Computed values

With HSE06, we obtain for Ti_i in monoclinic HfO2 (charge +3, spin 1/2, about C1 symmetry, nucleus: Ti with 6 O at 1.89 to 2.67 Å and 2 Hf at 2.57 to 2.69 Å, part of the defect and with the most spin) (remark: transition-metal guests' couplings missed their lab check; much of the isotropic part may be the PAW potential's error; the orbital term is left out, and may be large) a principal titanium-47 hyperfine parameter closest to zero of -3.33 MHz, a principal value of A(⁴⁷Ti) with the second-largest magnitude of 16.7 MHz, a largest-magnitude principal value of the ⁴⁷Ti hyperfine tensor of 40.6 MHz and a core-polarization (CP) term of the ⁴⁷Ti contact hyperfine interaction of 46.9 MHz. Calculations on a free-standing (001) slab of monoclinic (P21/c) Hf0.5Zr0.5O2 with 7 cation layers (Hf/Zr/Hf/Zr plane sequence, bare faces) with r2SCAN+rVV10 (remark: not checked against measurements; the k-mesh can miss a band edge) yield a surface ionization potential on the side where the vacuum level lies higher of 7.31 eV, an IE (lower-E_vac face) of 7.20 eV, an EA (higher-vacuum-level surface) of 3.46 eV, an EA (lower-vacuum-level face) of 3.35 eV and a computed band gap (counting any surface states) of 3.85 eV.